{"compound": "VRu2Zn", "space_group": "P4/mmm", "system": "at 4 GPa", "method": "PBEsol+SOC", "density of states within about 0.2 eV of the Fermi level [states/eV per atom]": 0.681, "mean Fermi velocity [10⁵ m/s]": 3.420}
{"compound": "C49 HfSi2", "space_group": "Cmcm, #63", "system": "+1% (010) biaxial strain", "method": "LDA (VWN)", "density of states within about 0.2 eV of the Fermi level [states/eV per atom]": 0.259}
{"compound": "Zr2Ir3Cd2", "space_group": "R-3m", "system": "+2.4% uniaxial strain along [1-100], other dimensions held", "method": "HSEsol", "density of states within about 0.2 eV of the Fermi level [states/eV per atom]": 0.396, "energy relative to the unstrained cell [meV/atom]": 8.711, "uniaxial stress, positive in tension [GPa]": 6.048}
{"compound": "rhombohedral Cu3AsSe3S", "space_group": "R3m, #160", "system": "at p = 2 GPa", "method": "LDA", "density of states within about 0.2 eV of the Fermi level [states/eV per atom]": 0.348}